Pt2Pd intermetallic in P-3m1
functional: EAM (force field)
volume: 15 Å³ per atom

Mg3S2Se in P-6m2
functional: LDA
effective mass of electrons: 0.46 m0

Sb2S3 in R-3m, -1.2% equibiaxial strain in (0001)
functional: PBE+D3(BJ)
strain perpendicular to the (0001) plane: 1.200 %

AuCu3-type In3Y in Pm-3m
functional: optB88-vdW
mean density of states in a window of roughly ±0.2 eV centred on E_F: 0.464 states/eV per atom
arithmetic mean of the Voigt and Reuss shear moduli: 24.01 GPa
Hill-averaged Young's modulus: 62.92 GPa
C11: 84.85 GPa
C12: 40.47 GPa
C44: 25.31 GPa